Calculated properties

formation of CH$_3$O* and H* from CH$_3$OH* on the Ru(0001) slab with EtCp preadsorbed at a surface density of 1.9 nm⁻², 1.59 nm² cell by rev-vdW-DF2 (remark: this method missed its lab check on clean surfaces' barriers; it binds differently on the clean surface; the clean surface's cell may differ in width) -> change in apparent activation energy relative to the clean surface, both measured from the gas phase 0.07 eV
HCOOH* dissociation into HCO* and OH* on F-precovered Mo(110) (7.1 F/nm²), 1.12 nm² cell by optB88-vdW//rev-vdW-DF2 (remark: the same calculation in rev-vdW-DF2 missed its lab check on clean surfaces' barriers; the barrier may be too high, as the path starts above the reactants' lowest state; the layer rearranges into a higher form than its reference, and a lower one may exist) -> change in apparent activation energy relative to the clean surface, both measured from the gas phase 0.61 eV